## monoclinic Ga2O3, gallium self-interstitial (Ga_i), charge +2, spin 1/2, about Cs symmetry, nucleus: Ga with 4 O at 1.86 to 2.00 Å and 1 Ga at 2.49 Å, part of the defect, 2.49 Å from the atom with the most spin
r2SCAN on HSE06 geometries results
remark: this charge is never the stable one; the isotropic part lacks core polarization; in a test radical the isotropic part was over 25% off the all-electron value
isotropic hyperfine parameter a(⁶⁹Ga): 903 MHz
axial hyperfine coupling constant b of ⁶⁹Ga (with A∥ = a + 2b): 43.5 MHz